Q: What does r2SCAN with HSE06 band edges give for a missing calcium atom (v_{Ca}) in ordered Sr0.8Ca0.2O (I4/m)?
A: The trap level Et − Ev (−/2−) is 1.16 eV and the trap depth Ec − Et (−/2−) is 3.73 eV.

Experiment gives CdGeP2 (I-42d) a defect level below the conduction band of 0.25 eV (for In, 2.4 to 300 K, donor, transport).
Task: estimate the hybrid DFT (HSE06) result for indium on the cadmium site (In_{Cd}) in chalcopyrite cadmium germanium phosphide.
Answer: trap level Et − Ev (+/0) 1.67 eV and trap depth Ec − Et (+/0) 0.00 eV

Task: estimate the r2SCAN with HSE06 band edges result for Cl on O's site in SrO2 (C2/c).
Answer: trap level Et − Ev (+/0) 1.65 eV, trap depth Ec − Et (+/0) 3.53 eV, trap level Et − Ev (0/−) 2.14 eV and trap depth Ec − Et (0/−) 3.04 eV

Q: What does hybrid DFT (HSE06) give for carbon on the arsenic site (C_{As}) in Cu2Mg2Sr3As4 (P-3m1) (site 2d at 1/3 2/3 0.61)?
A: The trap level Et − Ev (0/−) is 0.02 eV and the trap depth Ec − Et (0/−) is 0.98 eV.

Task: estimate the r2SCAN with HSE06 band edges result for a hydrogen interstitial defect (H_{i}) in half-Heusler BiNiDy (remark: further charges may be stable; 4f levels left out).
Answer: trap level Et − Ev (+/−) 0.26 eV and trap depth Ec − Et (+/−) 0.04 eV

Q: What does hybrid DFT (HSE06) give for magnesium on the indium site (Mg_{In}) in In3YS6 (P2_1/m) (site 2e at 0.6 0.25 0.17) (remark: further charges may be stable)?
A: The trap level Et − Ev (+/−) is 0.30 eV and the trap depth Ec − Et (+/−) is 1.68 eV.

Task: estimate the hybrid DFT (HSE06) result for fluorine on the tellurium site (F_{Te}) in ordered ZnTe0.5S0.5 (Cm) (site 2a at 0.43 0 0.79).
Answer: trap level Et − Ev (+/−) 1.52 eV and trap depth Ec − Et (+/−) 0.58 eV

Q: What does hybrid DFT (HSE06) give for a missing antimony atom (v_{Sb}) in ScCa2SbO6 (P2_1/c) (remark: further charges may be stable)?
A: The trap level Et − Ev (3+/−) is 1.99 eV, the trap depth Ec − Et (3+/−) is 3.79 eV, the trap level Et − Ev (−/5−) is 2.58 eV and the trap depth Ec − Et (−/5−) is 3.21 eV.